DFT results

We ran MACE-MPA-0+D3(BJ) (machine-learned potential) on neutral interstitial O in monoclinic NaOH (24-atom cell, μi = μi(pure element)) and found that its formation enthalpy is 1.15 eV. We ran MACE-MPA-0 (machine-learned potential) on a neutral Te vacancy in PtTe2 (space group P-3m1) (27-atom cell, Pt-rich) and found that its formation enthalpy is 1.03 eV. We ran DFT-PBEsol on a neutral Ir vacancy in WIrO4 (space group I4_1md, no. 109) (24-atom cell, μi = μi(pure element)) (remark: doubtful: it includes the strain energy of another functional's geometry) and found that its formation enthalpy is -1.44 eV. When a neutral Se vacancy in Cd2SeTe (space group R3m, no. 160) (28-atom cell, μi = μi(pure element)) is calculated with DFT-PBEsol, the formation enthalpy is 2.83 eV. We ran PBE+D3(BJ) on neutral interstitial S in zinc-blende CdS (32-atom cell, S-rich growth conditions) (remark: doubtful: it includes the strain energy of another functional's geometry) and found that its formation enthalpy is 1.62 eV. We ran PBEsol+D3(BJ) on a neutral Sb-on-In antisite defect (site 2 of 3) in In3Al3As5Sb (space group Cm, no. 8) (36-atom cell, μi = μi(pure element)) (remark: doubtful: it includes the strain energy of another functional's geometry) and found that its formation enthalpy is 1.36 eV. When a neutral B vacancy (next to 3 N and 1 P) in B2NP (space group R3m, no. 160) (28-atom cell, μi = μi(pure element)) is calculated with DFT-PBEsol (remark: doubtful: it includes the strain energy of another functional's geometry), the formation enthalpy is 0.71 eV. We ran PET-OMat-S (machine-learned potential) on a neutral Si vacancy (next to 5 Si, 3 Ta and 2 W) in TaWSi4 (space group Cmmm, no. 65) (36-atom cell, μi = μi(pure element)) and found that its formation enthalpy is 2.57 eV.